Computed values

When the reaction O-H* + MoO2Cl2 → O-MoO2Cl* + HCl at a full inhibitor layer of (dimethylamino)trimethylsilane (bound by SiMe3(NMe2) + H* → SiC3H9* + C2H7N; 2.5 per nm²) on α-cristobalite SiO2(101) with 4.9 Q³ silanols per nm² (supercell area 1.63 nm², p_gas = 10 Pa) is calculated with transition-state theory on rev-vdW-DF2//r2SCAN+rVV10 (remark: not checked against measurements; with estimated vibrations), the log10 of the net rate per site in s⁻¹, ignoring competing reactions (250 °C) is -9.1, the log10 of the net rate per site in s⁻¹, ignoring competing reactions (400 °C) is -7.5 and the log10 of the net rate per site in s⁻¹, ignoring competing reactions (550 °C) is -6.5.